First-principles data

amorphous indium gallium zinc oxide with an atomic ratio of In:Ga:Zn = 10:1:1, Ga atom (bonded to 4 O and 1 H; to 5 O without the defect; 1.75 Å from the defect) at an O vacancy holding two H (charge 0; as two H on metals; the missing O was bonded to 2 In, 1 Ga and 1 Zn; nearest metals Ga at 2.2 Å, Zn at 2.2 Å, In at 2.2 Å, In at 2.3 Å and In at 3.6 Å) by HSE06 on r2SCAN geometries (remark: such values missed their lab check; a learned potential made the glass) → quadrupole coupling C_Q of ⁷¹Ga 14.3 MHz
CaZn5 (space group P6/mmm) by DFT (r2SCAN) (remark: not checked against measurements) → electron-phonon coupling constant λ 0.437, transport electron-phonon coupling constant λ_tr (along a) 0.443, transport electron-phonon coupling constant λ_tr (along c) 0.382, logarithmic average phonon energy ω_log 12.9 meV
amorphous HfO2 with 6.7 OH per nm², Zr atom (bonded to 3 N and 5 C, and to O of the surface) of intact adsorbed ZrCp(NMe2)3, coverage 0.84 per nm² by r2SCAN ΔSCF on r2SCAN+rVV10 geometries (remark: not checked against measurements; one small patch, and a learned potential made the glass; a bond of the surface opens; less sure for a transition metal in a compound) → core-level Zr 3d5/2 binding-energy shift (relative to Zr bonded to 3 N and 5 C in gaseous ZrCp(NMe2)3) -0.16 eV, initial-state part of the Zr 3d5/2 shift (relative to Zr bonded to 3 N and 5 C in gaseous ZrCp(NMe2)3) 0.65 eV, final-state (screening) part of the Zr 3d5/2 shift (relative to Zr bonded to 3 N and 5 C in gaseous ZrCp(NMe2)3) -0.81 eV
hexagonal molybdenum monophosphide by optB88-vdW//rev-vdW-DF2 (remark: not checked against measurements) → harmonic free energy of formation at 200 °C (from solid Mo and black phosphorus) -0.610 eV/atom, harmonic free energy of formation at 300 °C (from solid Mo and black phosphorus) -0.604 eV/atom, harmonic free energy of formation at 400 °C (from solid Mo and black phosphorus) -0.599 eV/atom
dissociation of adsorbed SiCl$_{2}$I into adsorbed SiCl$_{2}$ and I on the Co/Si-terminated CoSi(100) surface by r2SCAN+rVV10//rev-vdW-DF2 (remark: not checked against measurements; the slab's lower magnetic state isn't used) → reaction energy (each species adsorbed separately) -0.06 eV
gaseous TiCpCl3 by PBE0-D3(BJ) → dipole moment 4.38 D, HOMO energy -7.89 eV, calculated HOMO-LUMO gap 5.03 eV, zero-point energy 235.6 kJ/mol, standard entropy at 298 K 400 J/(mol K), harmonic wavenumber of the strongest infrared band 447 cm-1
oxygen interstitial in low-density a-InGaZnO$_{4}$ with a density of 4.75 g cm⁻³, peroxide-type site, coordination in charge state 0: O_a (Zn 1.92 Å, In 2.20 Å), O_b (In 2.14 Å, In 2.31 Å) by DD-PBE0 (remark: a learned potential made the glass; not checked against measurements, and a related check on crystals missed; a single hole may be bound too weakly; one site in one model; includes a lasting rearrangement of the glass) → transition level below conduction band (0/-1) 0.86 eV, transition level below conduction band (-1/-2) 1.79 eV, transition level above valence band (0/-1) 3.46 eV, transition level above valence band (-1/-2) 2.52 eV
gaseous Re(O)Me, name: methyloxorhenium by ωB97M-V//ωB97X-D3(BJ) → electronic energy of the quintet relative to the triplet 0.26 eV
β-Si$_{3}$N$_{4}$(0001) surface terminated with 6.0 NH$_{2}$ and 6.0 NH per nm², band of the antisymmetric Si-C stretch of CH3 bonded to Si (mixed with the rock of CH3 bonded to Si; skeletal bend at Si bonded to two C, Cl and N; one mode per cell) at the reacting site after the step N-H* + SiMe3Cl → N-SiMe2Cl* + CH4, 1.5 nm² surface cell by DFT-PBEsol (remark: such values missed their lab check in r2SCAN+rVV10; the product may have lower forms) → harmonic wavenumber 779 cm-1
host-network oxygen near the interface of a-InGa$_{3}$Zn$_{2}$O$_{8}$ covered by a-HfO$_{2}$, 1.4 Å into the amorphous InGa3Zn2O8 from interface 1, total charge +1, reaction: O-H → H on another O, sought towards the channel's middle by DFT (r2SCAN) (remark: one path at one site in one model; an end point may not be fully relaxed; not checked against measurements) → forward barrier 0.04 eV
slab of Si(111) in which every first-layer atom is bonded to one CH$_{3}$, etch step (*Si)3Si(CH3) + H2O(g) + H2O(g) → (*Si)2Si(CH3)(OH) + *SiH + H2O(g) (H2O breaking the Si-Si back bond, with a second H2O as the proton's relay), cell area 1.15 nm² by r2SCAN+rVV10 (remark: the saddle covers only a later part of the step) → Si-O distance at the transition state (a bond that the reaction forms) 2.17 Å, O-H distance at the transition state (a bond that the reaction forms) 1.29 Å, Si-H distance at the transition state (a bond that the reaction forms) 1.57 Å, O-H distance at the transition state (a bond that the reaction breaks, shorter of two) 1.10 Å, O-H distance at the transition state (a bond that the reaction breaks, longer of two) 2.28 Å, Si-Si distance at the transition state (a bond that the reaction breaks) 3.08 Å
solid Ga(tBu)3, disordered molecular solid treated as ordered, P21/c symmetry, primitive cell of 8 formula units, packing assumed from the corresponding aluminum compound by PBE0-D4//rev-vdW-DF2 (remark: the same calculation in rev-vdW-DF2 missed its lab check on differences between like compounds) → static sublimation energy (no vibrations) 75.2 kJ/mol, sublimation enthalpy at 298 K (estimated as the static energy minus 2RT) 70.2 kJ/mol, D4 dispersion part of the static sublimation energy 89.5 kJ/mol
wurtzite-structure AlN with 33.3% of its cation sites occupied by Sc, (0001) film, biaxial strain ε = -3%, one Al$_{32}$Sc$_{16}$N$_{48}$ quasirandom cell, lowest-lying unconstrained +P to −P path found, 48 f.u. by HSE06 on r2SCAN+rVV10 geometries → calculated band gap (at the transition state) 4.30 eV
Au adatom on a freestanding 2H-MoSe$_{2}$ monolayer by hybrid DFT (HSE06) (remark: not checked against measurements) → formation energy when neutral (from fcc Au) 2.44 eV
gas-phase electron-impact dissociative ionization AsOCl$_{2}$ + e⁻ → O⁺ + AsCl$_{2}$ + 2e⁻ by r2SCAN-D4//ωB97X-D3(BJ) (remark: not checked against measurements) → thermochemical threshold energy at 0 K 17.19 eV
reaction MoCl4(g) + Si2H6(g) → Mo(s) + 2 SiCl2(g) + 3 H2(g) by r2SCAN+rVV10//rev-vdW-DF2 (remark: this method missed its lab check, putting depositions too far uphill) → electronic reaction energy 0.88 eV, reaction free energy with each gas at 1 bar (200 °C) -1.01 eV, reaction free energy with each gas at 1 bar (300 °C) -1.36 eV, reaction free energy with each gas at 1 bar (400 °C) -1.71 eV